Computed values

| formula | case | theory | remark | ionisation potential referenced to the higher of the two faces' vacuum levels [eV] | IP (surface with the lower vacuum level) [eV] | electron affinity (E_vac − E_C), higher-E_vac face [eV] | electron affinity (E_vac − E_C), lower-E_vac surface [eV] | theoretical band gap (counting any surface states) [eV] |
|---|---|---|---|---|---|---|---|---|
| isolated slab with 6 metal-atom layers built from bulk P42/nmc ZrO2 in the (110) orientation | indexed on a 3.6 × 3.6 × 5.2 Å cell, with 1 × (3 O replaced by 2 N) on each face per 26 Å² cell | r2SCAN+rVV10 | not checked against measurements; it may have no barrier to the lower form; only metastable; the k-mesh can miss a band edge | 6.74 | 5.03 | 4.33 | 2.62 | 2.41 |